Crystal  Symmetry  System  Theory  Remark  E<sub>vac</sub> − E<sub>CBM</sub> [eV]
CsInBr3  P-1  (010) surface, 7.5 Å film  MS1  -  2.6
CsKNaP  P-3m1  (10-10) surface, 9.0 Å film  DFT (LDA)  -  1.0
palladium dichloride  -  neutral missing Cl atom in a sheet, 36-atom cell  hybrid DFT (HSE06)  -  5.2
I<sub>2</sub>S<sub>2</sub>Zr  -  I-site Br in a sheet, 1 in 12  HSE12  -  4.2
FrAuI2Cl  I4/mmm  (100) surface, 8.1 Å film  hybrid DFT (HSE06)  -  4.5
LaAgSeTe  R-3m  (11-20) surface, 7.1 Å film  hybrid DFT (HSE06)  -  2.8
N<sub>2</sub>TeZr<sub>2</sub>  P6<sub>3</sub>/mmc  (11-20)-oriented surface, 7.3 Å film  DFT (r2SCAN)  -  4.4
In<sub>4</sub>S<sub>2</sub>Se<sub>3</sub>Te  -  neutral Te antisite on the S site (site 1 of 2) in a sheet, 20-atom cell  PBEsol+D3  doubtful  5.2
AuC<sub>2</sub>Na  P4/mmm  (110)-oriented surface, 10.5 Å film  PBEsol+D3  -  3.8
AsCuTe<sub>3</sub>  Cmc2<sub>1</sub>  (110)-oriented surface, 12.4 Å film  DFT (LDA)  -  4.5
MgHgTe2  I-42d  (110) surface, 9.1 Å film  r²SCAN+D3(BJ)  -  3.8
ClNdTe  P4/nmm  (001)-oriented surface, 8.0 Å film  v2-sregTM  -  5.4
InLaOSe<sub>2</sub>  P4/nmm  (100)-oriented surface, 8.2 Å film  DFT (r2SCAN)  -  3.0
In2Te3  R-3c  (10-11) surface, 9.2 Å film  hybrid DFT (HSE06)  doubtful: this k-mesh is coarse for a metal  4.8
vanadium(III) oxide chloride  Pmmn  atomically thin sheet, 1 layer  LDA+U  -  5.2
BaFeH<sub>8</sub>Mg<sub>2</sub>  P-3m1  (10-10)-oriented surface, 7.8 Å film  DFT-PBEsol  -  2.4